First-principles data

r2SCAN+U gives Co2Fe6O20P3V in C2, monoclinic a mass density of 4.18 g/cm3 and a signed distance to the hull of all other phases (positive above) of 23 meV atom⁻¹.
r²SCAN predicts that MnFeSi5 in Cmcm has a formation energy from the elements of -0.16 eV atom⁻¹.
r²SCAN gives Sb5Sn3Ti in Pmmm, orthorhombic a mass density of 6.78 g/cm3, a signed distance to the hull of all other phases (positive above) of 73 meV atom⁻¹, an energy of cohesion of 3.10 eV atom⁻¹ and a density of states at the Fermi level of 0.49 per eV per atom.
r²SCAN predicts that Ti2SiO6 in P2 has a calculated minimum direct band gap of 2.74 eV.
r²SCAN predicts that O2ScZr in R-3m, rhombohedral has a bulk modulus of 154 GPa.
r2SCAN+U predicts that Li11Cr3Ti4O18 in C2/m has a net spin moment of 0.00 μB per atom.
HSE gives F5GeISc in Cm, monoclinic a calculated energy band gap of 3.04 eV.
r²SCAN gives Ag2HfO5Si in Cmcm, orthorhombic a net spin moment of 0.00 μB per atom.
r²SCAN gives AlIr3Mn4 in I-4m2, tetragonal a formation energy from the elements of -0.47 eV atom⁻¹.
r2SCAN+rVV10 gives S4SbTa in C2/m, monoclinic a net spin moment of 0.00 μB per atom.
r2SCAN+rVV10 gives Ni2MoS5 in P3m1 a mass density of 4.69 g/cm3, a signed distance to the hull of all other phases (positive above) of 62 meV atom⁻¹, an energy of cohesion of 4.52 eV atom⁻¹ and a density of states at the Fermi level of 0.21 per eV per atom.
r²SCAN predicts that Ca2RhSi in Cmcm, orthorhombic has a volume per atom of 22.0 Å³/atom.
r²SCAN gives LiMnOs3 in C2/m, monoclinic a mass density of 14.45 g/cm3, a signed distance to the hull of all other phases (positive above) of 61 meV atom⁻¹, an energy of cohesion of 5.82 eV atom⁻¹ and a density of states at the Fermi level of 0.51 per eV per atom.
r2SCAN+U gives Li5Ni2O10RuSc2 in C2, monoclinic a mass density of 4.52 g/cm3.
r²SCAN predicts that S2TiV in P63/mmc, hexagonal has a mass density of 4.47 g/cm3, a signed distance to the hull of all other phases (positive above) of 56 meV atom⁻¹, an energy of cohesion of 5.25 eV atom⁻¹ and a density of states at the Fermi level of 0.18 per eV per atom.
r²SCAN predicts that NaAcAlNbO6 in R3 has a bulk modulus of 188 GPa.